Formula; Space group; Theory; Result
HfFe6Zn6; Immm; r²SCAN; site moments (Hf) -0.49 μB
monoclinic silver uranium vanadium selenide (Ag2UV2Se6); C2/m; r²SCAN; "site moments (U) 1.81 μB; site moments (V) 2.01 μB"
orthorhombic intermetallic MnCo3Zn; Cmcm; r²SCAN; "site moments (Mn) 3.20 μB; site moments (Zn) -0.08 μB"
LaNi4Pd8; I4/mmm; r²SCAN; "site moments (La) -0.06 μB; site moments (Ni) 0.96 μB"
cubic lead technetium oxide (PbTcO3); Fd-3m; r²SCAN; "site moments (Tc) 1.46 μB; site moments (O) 0.08 μB"
MnAl10; Fd-3m; r²SCAN; site moments (Mn) 2.25 μB
tetragonal intermetallic La2Ni4IrSn3; P-4m2; r²SCAN; site moments (Ir) 0.43 μB
W4Fe2C; Fd-3m; r²SCAN; site moments (Fe) 2.29 μB
monoclinic Cr2Ta4C3As3; C2/c; r²SCAN; site moments (Cr) 2.31 μB
tetragonal U2SbO2; I4/mmm; r²SCAN; "site moments (U) 2.00 μB; site moments (Sb) -0.10 μB; site moments (O) -0.05 μB"
orthorhombic intermetallic V2WCr2; Cmcm; r²SCAN; site moments (W) -0.24 μB
ScNi4Cu; F-43m; r²SCAN; "site moments (Sc) -0.05 μB; site moments (Ni) 0.26 μB"
orthorhombic silver nickel fluoride (AgNiF4); Cmmm; r2SCAN+U; "site moments (Ag) -0.54 μB; site moments (Ni) 1.67 μB"
RbMnUSe3; Cmcm; r2SCAN+rVV10; "site moments (Mn) 4.04 μB; site moments (U) -2.41 μB"
rhombohedral uranium plutonium chloride (UPuCl6); R-3; r2SCAN+U; "site moments (U) 2.68 μB; site moments (Pu) 4.76 μB"
trigonal europium zinc phosphide (EuZn2P2); P-3m1; r²SCAN; site moments (Eu) 6.79 μB